First-principles data

Q: What does PBE+D3(BJ) give for TiPtSe4 [C2/m]?
A: The average volume per atom is 20.8 Å³/atom.

Q: What does PET-MAD-S 1.6+D3(BJ) (machine-learned potential) give for HgZn3Se2Te2 [Pmm2] (uniaxial strain ε = +0.5% along [100]) (remark: without LO-TO splitting)?
A: The maximum zone-center phonon frequency (no LO-TO splitting) is 215 cm^-1.

Q: What does PBE give for Hf3V2N5 [R-3m]?
A: The ρ is 11.09 g/cc, the mean nearest-neighbour distance is 2.180 Å, the unit cell dimension a is 3.145 Å, the lattice parameter c is 37.10 Å and the mean distance d_avg of the 6 nearest atoms from the V site is 2.140 Å.

Task: estimate the PBE+D3(BJ) result for NbMoS4 [Pm].
Answer: average volume per atom 17.6 Å³/atom